## alpha-Al2O3 [R-3c], C on O's site next to Si on Al's site, charge 0, C1 symmetry, atom: the defect's Si, with 1 C and 5 O as neighbours
r2SCAN meta-GGA results
on-site force constant along the stiffest axis (all other atoms fixed): 37.3 eV/Å²
intermediate principal value of the onsite force-constant tensor Φ_ii (all other atoms clamped): 22.1 eV/Å²
smallest eigenvalue of the on-site force-constant matrix with all other atoms held fixed: 18.6 eV/Å²

## 4H-SiC [P63mc], Si on C's site next to a vacancy of C, 4H polytype, charge -1, C1 symmetry, atom: the defect's Si, with 4 Si as neighbours
r2SCAN meta-GGA results
on-site force constant along the stiffest axis (all other atoms fixed): 26.8 eV/Å²
intermediate principal value of the onsite force-constant tensor Φ_ii (all other atoms clamped): 25.6 eV/Å²
smallest eigenvalue of the on-site force-constant matrix with all other atoms held fixed: 20.9 eV/Å²

## α-GaN, (B_{Ga} + O_{N}) complex, charge +1, Cs symmetry, atom: the defect's B, with 3 N as neighbours
r2SCAN meta-GGA results
on-site force constant along the stiffest axis (all other atoms fixed): 26.5 eV/Å²
intermediate principal value of the onsite force-constant tensor Φ_ii (all other atoms clamped): 25.4 eV/Å²
smallest eigenvalue of the on-site force-constant matrix with all other atoms held fixed: 15.7 eV/Å²

## diamond cubic Si, (S_{Si} + Cl_{i}) complex, charge 0, Cs symmetry, atom: the defect's S, with 2 Si as neighbours
r2SCAN meta-GGA results
on-site force constant along the stiffest axis (all other atoms fixed): 16.5 eV/Å²
intermediate principal value of the onsite force-constant tensor Φ_ii (all other atoms clamped): 8.05 eV/Å²
smallest eigenvalue of the on-site force-constant matrix with all other atoms held fixed: 4.63 eV/Å²

## HfO2 [Pca21], N on O's site next to interstitial H, charge +2, at a 3-fold site of O, C1 symmetry, atom: the defect's H, with 1 N as neighbours
r2SCAN meta-GGA results
on-site force constant along the stiffest axis (all other atoms fixed): 40.8 eV/Å²
intermediate principal value of the onsite force-constant tensor Φ_ii (all other atoms clamped): 6.44 eV/Å²
smallest eigenvalue of the on-site force-constant matrix with all other atoms held fixed: 2.75 eV/Å²
E_ZP(H) − E_ZP(D) in the harmonic approximation: 97 meV

## diamond-cubic Ge, (F_{i} + O_{i}) complex, at the measured lattice, charge +1, Cs symmetry, atom: the defect's O, with 2 Ge as neighbours
r2SCAN meta-GGA results
on-site force constant along the stiffest axis (all other atoms fixed): 31.2 eV/Å²
intermediate principal value of the onsite force-constant tensor Φ_ii (all other atoms clamped): 12.6 eV/Å²
smallest eigenvalue of the on-site force-constant matrix with all other atoms held fixed: 1.60 eV/Å²

## cubic Y2O3, (Al_{Y} + N_{O}) complex, charge 0, C1 symmetry, atom: the defect's Al, with 3 O and 1 N as neighbours
r2SCAN meta-GGA results
on-site force constant along the stiffest axis (all other atoms fixed): 19.3 eV/Å²
intermediate principal value of the onsite force-constant tensor Φ_ii (all other atoms clamped): 17.0 eV/Å²
smallest eigenvalue of the on-site force-constant matrix with all other atoms held fixed: 14.9 eV/Å²

## hexagonal La2O3, (Ge_{La} + Si_{La}) complex, charge 0, C1 but nearly Cs symmetry, atom: the defect's Si, with 4 O as neighbours
r2SCAN meta-GGA results
on-site force constant along the stiffest axis (all other atoms fixed): 44.7 eV/Å²
intermediate principal value of the onsite force-constant tensor Φ_ii (all other atoms clamped): 39.5 eV/Å²
smallest eigenvalue of the on-site force-constant matrix with all other atoms held fixed: 34.8 eV/Å²

## cubic CdTe, (Ag_{Cd} + H_{i}) complex, charge 0, C3v symmetry, atom: the defect's H, with 1 Te and 1 Ag as neighbours
r2SCAN meta-GGA results
on-site force constant along the stiffest axis (all other atoms fixed): 11.2 eV/Å²
intermediate principal value of the onsite force-constant tensor Φ_ii (all other atoms clamped): 0.59 eV/Å²
smallest eigenvalue of the on-site force-constant matrix with all other atoms held fixed: 0.55 eV/Å²
E_ZP(H) − E_ZP(D) in the harmonic approximation: 45 meV

## cubic In2O3, (Zr_{In} + O_{i}) complex, charge -1, C1 symmetry, atom: the defect's O, with 1 Zr, 3 In and 6 O as neighbours
r2SCAN meta-GGA results
on-site force constant along the stiffest axis (all other atoms fixed): 21.7 eV/Å²
intermediate principal value of the onsite force-constant tensor Φ_ii (all other atoms clamped): 15.3 eV/Å²
smallest eigenvalue of the on-site force-constant matrix with all other atoms held fixed: 6.19 eV/Å²

## ordered Hf0.5Zr0.5O2 [Pc], (C_{O} + Mg_{Hf}) complex, polar orthorhombic phase, Hf and Zr in alternate (001) planes, charge -1, at a 3-fold site of O, C1 symmetry, atom: the defect's C, with 1 O, 1 Hf, 1 Mg and 2 Zr as neighbours
r2SCAN meta-GGA results
on-site force constant along the stiffest axis (all other atoms fixed): 29.7 eV/Å²
intermediate principal value of the onsite force-constant tensor Φ_ii (all other atoms clamped): 13.0 eV/Å²
smallest eigenvalue of the on-site force-constant matrix with all other atoms held fixed: 8.21 eV/Å²